- LiBi2NbO6 [Pm], +3% equibiaxial strain in (010), other strain components zero: DFT-PBE computed smallest direct gap 2.708 eV
- NaGe5 [P-421m]: DFT-r2SCAN volume 20.6 Å³/atom
- Ta2Mo2SeTe7 [Pm], +2.25% equibiaxial strain in (001), other strain components zero: r2SCAN+SOC density of states within about 0.4 eV of the Fermi level 0.448 states/eV per atom
- Sc2O2Se [I4/mmm]: DFT-PBEsol volume 14.5 Å³/atom